formula & space group & functional & calculated smallest valence-to-conduction band gap at the same k-point [eV] \\
\hline
Au3VTe4 & P-43m & DFT (LDA) & 0.738 \\
La2O2Te & I4/mmm & DFT-HSE06 & 3.079 \\